CoFeGe₄ [No. 65] by r2SCAN → density 6.76 g/cm³, formation energy ΔEcp relative to the most competing phases 191 meV per atom, energy of cohesion 4.04 eV/atom, DOS(EF) 0.20 per eV per atom
Ca2Ga3 [Fdd2] by BEEF-vdW → density 4.01 g/cm³, formation energy ΔEcp relative to the most competing phases 32 meV per atom, DOS(EF) 0.40 per eV per atom
BiCuOS [No. 129] by r2SCAN → density 8.29 g/cm³, formation energy ΔEcp relative to the most competing phases -27 meV per atom, energy of cohesion 3.76 eV/atom
K₂MnO₃ [No. 63] by r2SCAN → density 3.32 g/cm³, formation energy ΔEcp relative to the most competing phases 29 meV per atom, energy of cohesion 4.15 eV/atom; vs lab value: K2MnO3 (phase not stated): density = 3.071 g/cm³ (298 K)
Li5Ni7O12 [C2] by r2SCAN → density 5.26 g/cm³, formation energy ΔEcp relative to the most competing phases 15 meV per atom, energy of cohesion 4.59 eV/atom
Heusler InNi₂Sc by r2SCAN → density 7.65 g/cm³, formation energy ΔEcp relative to the most competing phases 7 meV per atom, energy of cohesion 4.39 eV/atom, DOS(EF) 0.58 per eV per atom
Ag₂HgSSnTe₃ [No. 8] by r2SCAN → density 6.29 g/cm³, formation energy ΔEcp relative to the most competing phases 27 meV per atom, energy of cohesion 2.59 eV/atom
CdCsLaTe₃ [No. 63] by r2SCAN+rVV10 → density 5.40 g/cm³, formation energy ΔEcp relative to the most competing phases -20 meV per atom, energy of cohesion 3.68 eV/atom; vs lab value: density = 5.404 g/cm³ (orthorhombic, calculated from X-ray cell)
As₂HoRh₃ [No. 12] by r2SCAN → density 10.42 g/cm³, formation energy ΔEcp relative to the most competing phases -3 meV per atom, DOS(EF) 0.28 per eV per atom
Al₂O₇Sb₂Sr [No. 155] by r2SCAN → density 4.26 g/cm³, formation energy ΔEcp relative to the most competing phases 25 meV per atom, energy of cohesion 5.35 eV/atom
Zr7Ta8CuC16 [P-1] by r2SCAN → density 10.21 g/cm³, energy of cohesion 7.88 eV/atom, DOS(EF) 0.238 per eV per atom
NiZn₆ [No. 63] by r2SCAN → density 7.71 g/cm³, formation energy ΔEcp relative to the most competing phases 48 meV per atom, energy of cohesion 2.02 eV/atom, DOS(EF) 0.25 per eV per atom
Sn₂Te₅ [No. 12] by r2SCAN+rVV10 → density 5.93 g/cm³, formation energy ΔEcp relative to the most competing phases 74 meV per atom, energy of cohesion 2.87 eV/atom
Ca8Y7Bi8AlSe32 [Cm] by r2SCAN → density 5.33 g/cm³, formation energy ΔEcp relative to the most competing phases 43 meV per atom, energy of cohesion 4.16 eV/atom
ZrCuP2 [P4/nmm] by r2SCAN → density 5.97 g/cm³, formation energy ΔEcp relative to the most competing phases 41 meV per atom, energy of cohesion 4.94 eV/atom, DOS(EF) 0.34 per eV per atom
BiSbTe₃ [No. 160] by optB86b-vdW → density 7.04 g/cm³, formation energy ΔEcp relative to the most competing phases 1 meV per atom